Simulation summary

[r2SCAN+rVV10] bare RuAl(110), surface Ru atom (bonded to 6 Al and 4 Ru, and to 2 Cl of the adsorbate; 0.2 Å above the adsorbate-free surface's top heavy atom) beside reacted SiCl4 (split into Cl2Si (on Ru) and 2 × Cl (on Al and Ru)), coverage 1.00 per nm² (remark: other products may be lower): shortest bond length Ru-Al = 2.63 Å, longest bond length Ru-Al = 2.69 Å, shortest bond length Ru-Ru = 2.92 Å, longest bond length Ru-Ru = 3.10 Å, shortest bond length Ru-Cl (to the adsorbate) = 2.50 Å, longest bond length Ru-Cl (to the adsorbate) = 2.51 Å